First-principles data

With DFT (r2SCAN), we obtain for an O atom (bonded to 1 In and 2 Ga at 1.84 to 2.09 Å) in a-InGaZnO4 (cooling rate 270 K/ps) (defect-free, quenched sample 5) (remark: such values missed their lab check; a learned potential made the glass) a nuclear quadrupole coupling constant C_Q of ¹⁷O of 5.45 MHz and a quadrupolar asymmetry parameter ηQ of 0.28.

With r²SCAN+rVV10, we obtain for wurtzite GaN co-doped with Zn (8.33% of cation sites) and Hf (8.33% of cation sites) ((0001) film at -2% biaxial strain, one quasi-random Ga40Zn4Hf4N48 cell) (remark: not checked against measurements) a static relative permittivity εr normal to c at constant strain of 9.68 and a static k value along c at fixed strain of 11.60.

With transition-state theory on r²SCAN-D4//PBE0-D3(BJ), we obtain for the gas-phase reaction Ir(iPr-amd)(CO)2 + H2 → IrH(CO)2 + HiPr-amd (iPr-amd: N,N'-diisopropylacetamidinato) (remark: not checked against measurements; the saddle lies below the separated products; oxidative addition wasn't searched) a base-10 logarithm of the per-molecule reaction rate in s⁻¹ at 200 °C and p(co-reactant) = 100 Pa of -9.5, a base-10 logarithm of the per-molecule reaction rate in s⁻¹ at 300 °C and p(co-reactant) = 100 Pa of -5.9 and a base-10 logarithm of the per-molecule reaction rate in s⁻¹ at 400 °C and p(co-reactant) = 100 Pa of -3.8.

Calculations on the reaction Cu(hfac)2* → Cu(CF3C(O)CC(CF3)O)(hfac)* + H* on Al-terminated θ-CuAl2(001) precovered with 1.1 hfac per nm² (1.83 nm² cell, hfac: hexafluoroacetylacetonate) with harmonic transition-state theory on RPBE//rev-vdW-DF2 (remark: the surface itself rearranges; the layer rearranges into a higher form than its reference, and a lower one may exist; may be too fast, as any rise to the separated fragments isn't counted) yield a log10 of the forward rate coefficient in s⁻¹ at 200 °C of -10.0, a log10 of the forward rate coefficient in s⁻¹ at 300 °C of -5.8, a log10 of the forward rate coefficient in s⁻¹ at 400 °C of -2.9 and a base-10 logarithm of the reaction probability per incident gas molecule at 300 °C, if not blocked by the layer of -12.0.

Calculations on 5-atom copper cluster on the (111) surface of silver (lowest form found, unreacted with the surface) with RPBE (remark: the same calculation in r2SCAN+rVV10 missed its lab check) yield a cluster binding energy per atom vs. separated adatoms on the surface (positive = bound) of 0.36 eV, a ΔE for detaching one adatom to infinite separation on the surface of 0.55 eV, a formation energy per atom relative to the bulk metal of 0.73 eV, a cohesive energy per atom of the adsorbed cluster, including its bonding to the surface, vs. free atoms (positive = bound) of 2.30 eV and an energy cost of dividing into two surface-bound clusters with 3 and 2 atoms of 0.92 eV.

Calculations on a substitutional Pb impurity at the In site in zinc-blende InP (No. 216) (charge +1) with DFT (r2SCAN) yield an isotropic on-site force constant of Pb of 9.4 eV/Å².

Calculations on hexafluorobutadiene adsorbed on bare Ir(111) (coverage 0.98 per nm², intact) with rev-vdW-DF2 yield a shortest C-Ir bond length between adsorbate and surface of 2.08 Å.

Calculations on Sn on In's site with added H near the interface of amorphous HfO2 on amorphous In2O3 (6.6 Å into the amorphous In2O3 from interface 1) with hybrid DFT (HSE06) (remark: one site in one model; not checked against measurements) yield a H binding energy with EF at the valence band edge of a-In2O3 (free-atom reference, positive = bound) of 5.98 eV, a binding energy of H relative to a free H atom (positive if bound), Fermi level at midgap of amorphous In2O3 of 4.96 eV and a binding energy with respect to atomic H (positive = exothermic binding) at EF = EC of amorphous In2O3 of 3.95 eV.

With r²SCAN+rVV10//rev-vdW-DF2, we obtain for H* + MoH2* → H2* + MoH* on Si-terminated Mo3Si(110) (remark: this method puts whole depositions too far uphill) a ΔrE for separately adsorbed species of 0.01 eV.

With r²SCAN-D4//ωB97X-D3(BJ), we obtain for the gas-phase dissociative ionization e⁻ + ReBr2 → ReBr⁺ + Br + 2 e⁻ (remark: not checked against measurements) a thermodynamic threshold (T = 0 K) of 11.77 eV.

Calculations on Si–N bond cleavage in the silicon nitride cluster model Si(NHSiH3)2(OH)-NHSiH3 by HF with H3PO4 in aqueous solution (3 further explicit waters, etchant at 1 mol/L, its parts already together, associative path) with ωB97M-V/C-PCM//B3LYP-D4 (remark: this method missed its lab check) yield a Gibbs energy ΔG of the post-reactive complex relative to the reactants at infinite separation (25 °C) of -28.1 kJ/mol.

Calculations on the reaction Ni(C2H5)Cl* → NiCl* + C2H5* on Al/Ni-terminated NiAl(110) with harmonic transition-state theory on optB88-vdW//rev-vdW-DF2 (remark: the same calculation in rev-vdW-DF2 missed its lab check on barriers) yield a log10 of the forward rate coefficient in s⁻¹ at 200 °C of 6.0, a log10 of the forward rate coefficient in s⁻¹ at 300 °C of 7.0, a log10 of the forward rate coefficient in s⁻¹ at 400 °C of 7.8 and a log10 of the reverse rate constant in s⁻¹ at 300 °C, per site at unit coverages of 10.4.

Calculations on a Zn atom (bonded to 4 O at 1.90 to 2.27 Å) in non-crystalline In-Zn oxide of metal composition In:Zn = 1:1 (defect-free, quenched sample 1) with LAK on r²SCAN geometries (remark: such values missed their lab check; a learned potential made the glass) yield a C_Q (e²qQ/h) of ⁶⁷Zn of 33.9 MHz.

Calculations on the exchange of a solute Re atom with a neighboring W vacancy in W (No. 229) (2.74 Å jump with fractional vector 0.5, 0.5, 0.5) with r²SCAN + a wind-force scattering model (remark: this method missed its lab check; the calculated sign isn't robust; its sign is often wrong in transition metals) yield a K (= Z*w·ρ, j ∥ jump direction, negative along the electron flow) of -39 μΩ cm.

Calculations on wurtzite-structure Al0.75Sc0.25N with 6.25% cation-site occupancy by hafnium and 2.08% charge-compensating metal-site vacancies ((0001) film at +2% biaxial strain, one quasi-random Al32Sc12Hf3N48 cell) with DFT (PBEsol) (remark: not checked against measurements) yield a stiffened longitudinal acoustic velocity along c of 7.55 km/s.

Calculations on an O vacancy near the o-Hf0.5Zr0.5O2(100)/a-SiO2 interface (1.8 Å into the orthorhombic Hf0.5Zr0.5O2 from interface 1, at a site bonded to 2 Hf + 1 Zr) with HISS (remark: one site in one model; shallow levels aren't counted; the defect moves or rebonds away from this site) yield a thermodynamically stable charge state at EF = E_VBM of orthorhombic Hf0.5Zr0.5O2 of 2 e and a lowest-energy charge state with the Fermi level at the conduction-band minimum of orthorhombic Hf0.5Zr0.5O2 of -2 e.